ordered Sn$_{0.025}$Ge$_{0.625}$Si$_{0.35}$ (P-4, #81)
functional: HSE06 with spin-orbit coupling
theoretical energy gap: 1.0 eV

Ni2Pd4Cu3In3 (P-1)
functional: r2SCAN meta-GGA
shear modulus: 61 GPa
E-modulus: 162 GPa